Simulation summary

[r2SCAN+U] YMnTeO₆ (C2/c, monoclinic): ⟨q_Bader⟩(Y) = 2.36 e, ⟨q_Bader⟩(Mn) = 1.86 e, ⟨q_Bader⟩(Te) = 3.45 e, ⟨q_Bader⟩(O) = -1.28 e
[DFT (r2SCAN)] BaAc₂NpN₅ (Immm, orthorhombic): Ba 5p electron count per atom (filled states) = 5.9, occupied Ba 5p band centre relative to the VBM = -13.09 eV, Ac 6d electron count per atom (filled states) = 1.4, occupied Ac 6d band centre relative to the VBM = -2.48 eV, Ac 5f electron count per atom (filled states) = 0.4, occupied Ac 5f band centre relative to the VBM = -2.04 eV
[DFT (r2SCAN)] LaRhCuGaSn (P4/nmm, tetragonal): mean atomic volume = 20 Å3/atom
[DFT (r2SCAN)] SrZnAsH (P4/nmm, tetragonal): Zn 3d electron count per atom (filled states) = 10, occupied Zn 3d band centre relative to the VBM = -7.27 eV, As 4s electron count per atom (filled states) = 1.8, occupied As 4s band centre relative to the VBM = -10.55 eV, As 4p electron count per atom (filled states) = 4.7, occupied As 4p band centre relative to the VBM = -2.41 eV
[r2SCAN+rVV10] Sc₃SeBr₄Cl₃ (P3m1, trigonal): VB1–VB2 splitting = 0.00 eV
[DFT (r2SCAN)] Hf₄C₂AsTe (P-6m2, hexagonal) (remark: metallic, and in good metals electrons carry most of the heat): electronic thermal conductivity from the Wiedemann–Franz law at 300 K = 23 W/(m K), B/G ratio = 1.46, longitudinal speed of sound = 5.20 km s⁻¹, transverse wave speed cT = 3.11 km s⁻¹, mean sound velocity vm = 3.44 km s⁻¹, Debye temperature TD = 402 K, glass limit of κ_lat = 0.97 W/(m K)
[r2SCAN+rVV10] Rb3K3Te4S2 (P-62m): theoretical direct band gap with SOC = 1.05 eV
[DFT (r2SCAN)] Cu₇Ag (Cmmm, orthorhombic): product of resistivity and electron mean free path along the least favourable axis = 8.11 ×10⁻¹⁶ Ω m²
[DFT (r2SCAN)] Mn₂₃C₆ (Fm-3m, cubic): absorptive part of the interband relative permittivity at 0.5 eV = 61, absorptive part of the interband relative permittivity at 0.75 eV = 53, absorptive part of the interband relative permittivity at 1 eV = 44, absorptive part of the interband relative permittivity at 1.25 eV = 40, absorptive part of the interband relative permittivity at 1.5 eV = 31, absorptive part of the interband relative permittivity at 2 eV = 27
[r2SCAN+rVV10] Nd₃Se₄ (I-43d, cubic): intraband plasma frequency = 2.47 eV, root mean square (RMS) electron velocity on the Fermi surface = 2.90 ×10⁵ m/s, figure of merit ρ0λ = 24.4 ×10⁻¹⁶ Ω m²
[r2SCAN+rVV10] BaSb₂O₄ (C2/m, monoclinic): B/G ratio = 2.67, longitudinal speed of sound = 2.68 km s⁻¹, transverse wave speed cT = 1.34 km s⁻¹, mean sound velocity vm = 1.50 km s⁻¹, Debye temperature TD = 163 K, glass limit of κ_lat = 0.40 W/(m K)
[DFT (r2SCAN)] cubic perovskite CsMgF₃: ⟨q_Bader⟩(Cs) = 0.90 e, ⟨q_Bader⟩(Mg) = 1.80 e, ⟨q_Bader⟩(F) = -0.90 e